Calculated properties

Li2CeAlH8 (P-1) by r²SCAN => electron effective mass 21.00 mₑ
Au$_2$Zn$_3$Sn$_2$ (P6$_3$/mmc, no. 194) by r²SCAN => shortest Zn–Zn bond length 2.55 Å, shortest Au–Zn distance 2.59 Å, shortest Au–Sn distance 2.81 Å
Cu$_8$In$_3$Sn (P3m1, no. 156) by r²SCAN => Im ε$_{inter}$ at ħω = 0.5 eV 73, Im ε$_{inter}$ at ħω = 0.75 eV 50, Im ε$_{inter}$ at ħω = 1 eV 52, Im ε$_{inter}$ at ħω = 1.25 eV 64, Im ε$_{inter}$ at ħω = 1.5 eV 43, Im ε$_{inter}$ at ħω = 2 eV 20
YFe$_4$B (P6/mmm, no. 191) by r²SCAN => magnetic polarization J 1.24 T, spin polarization at the Fermi level -6 %